Simulation summary

Ti3Te2O12 (P-31c, no. 163) / HSE / calculated smallest direct gap 3.70 eV / calculated Eg (with SOC) 3.70 eV
Ni(OH)2 (P-3m1) / r²SCAN+U+rVV10 / mass density 4.07 g/cc / decomposition energy (negative if stable) -15 meV/atom; vs lab value: density 3.948 g/cm³ (β)
AlTa3C (Cmcm, no. 63) / r²SCAN / cell volume per atom 14.8 A^3/atom
Al5Ga2RbO2N6 (Cmc2_1, no. 36) / r²SCAN+rVV10 / heat of formation -1.67 eV per atom
AlGaO3 (C2/m, no. 12) / r²SCAN / heat of formation -2.69 eV per atom
Cu7Pt12Pd12Ir (P4/mmm, no. 123) / r²SCAN / magnetic moment 0.00 μB/atom
RePt2 (Immm), (110) surface / r²SCAN / surface formation energy 1.92 J/m^2
W12GaY11O48 (P1, no. 1) / r²SCAN+U (remark: the magnetic order is undecided) / magnetic moment 0.17 μB/atom
Ca6GeO8 (Fm-3m, no. 225) / r²SCAN / cell volume per atom 13.8 A^3/atom
Li2CdSiTe4 (Pmn21) / HSE06+D3 / heat of formation -0.59 eV per atom
Zn2CaN2 (P-3m1, no. 164) / r²SCAN / magnetic moment 0.00 μB/atom
YCuSn (P63mc) / r²SCAN / magnetic moment 0.00 μB/atom
GaCuSi2P4 (I-42m, no. 121) / HSE06+D3 / heat of formation -0.30 eV per atom
Ru3Sr3O13 (P-1, no. 2) / r²SCAN (remark: the magnetic order is undecided) / maximum local magnetic moment 0.72 μB / net magnetization 0.00 T / magnitude of the spin polarization at the Fermi level 0.00 % / FM stabilisation energy against the most favourable competing order -4 meV per magnetic atom
MgSc3N (Pm-3m, no. 221) / r²SCAN+rVV10 / heat of formation -0.93 eV per atom
GaTa5Si3(011) slab (Pnma, no. 62) / r²SCAN / surface formation energy 1.99 J/m^2
Co5Si (P-3m1, no. 164) / r²SCAN / heat of formation -0.14 eV per atom
Nd2La3Ge3(10-11) slab (P6_3/mcm, no. 193) / r²SCAN / surface formation energy 0.93 J/m^2
IrLa2As2 (P6_3/mmc, no. 194) / r²SCAN+rVV10 / heat of formation -1.36 eV per atom
GaRh3As2 (P2_1/m, no. 11) / HSE / calculated electronic band gap 0.00 eV
Ga2MgSiN4 (Pmn2_1, no. 31) / r²SCAN+rVV10 / magnetic moment 0.00 μB/atom
KIr4GaAl2Ge (P4/nmm) / r²SCAN / cell volume per atom 17.4 A^3/atom
Ni3Co2Te (P6_3/m, no. 176) / r²SCAN / mass density 8.60 g/cc / decomposition energy (negative if stable) 76 meV/atom / E_coh 4.29 eV per atom / density of states at the Fermi level 0.56 per eV per atom
ZnHg3Te4 (P-43m, no. 215) / r²SCAN+rVV10 / cell volume per atom 33.0 A^3/atom